Formula, System, Method, Remark, "Base-10 logarithm of the reaction probability per incident gas molecule at 300 °C, if not blocked by the layer"
dissociation of adsorbed BH3 to adsorbed BH2 and H on Rh(211) with 1.7 preadsorbed acetylacetonate ligands per nm², "1.78 nm² cell, acac: acetylacetonate", harmonic transition-state theory on r2SCAN+rVV10//rev-vdW-DF2, the same calculation in rev-vdW-DF2 missed its lab check on clean surfaces' barriers; any barrier to entering the layer is left out; the slab's lower magnetic state isn't used, 0.0
reaction MoCp2Cl2* → MoCp2Cl* + Cl* on Mo(110) precovered with 1.7 (Cp) per nm², 1.75 nm² cell, harmonic transition-state theory on RPBE//rev-vdW-DF2, "the path may rise further; any barrier to entering the layer is left out; only an estimate, as no saddle converged; may be too fast, as any rise to the separated fragments isn't counted; further bonds break past the saddle", -7.6
surface reaction CH3OH_ads → CH3O_ads + H_ads on Ir(111) with 9.7 × 10¹⁴ cm⁻² of preadsorbed O, 1.03 nm² cell, harmonic transition-state theory on RPBE//rev-vdW-DF2, "the barrier may be too high, as the path starts above the reactants' lowest state; the layer rearranges into a higher form than its reference, and a lower one may exist; the search may have missed a lower arrangement of the layer", -17.9
dissociation of adsorbed H2O into adsorbed OH and H on Ru(10-15) with 1.8 preadsorbed ethylbenzene molecules per nm², "1.69 nm² cell, PhEt: ethylbenzene", harmonic transition-state theory on optB88-vdW//rev-vdW-DF2, the same calculation in rev-vdW-DF2 missed its lab check on clean surfaces' barriers; any barrier to entering the layer is left out, -1.9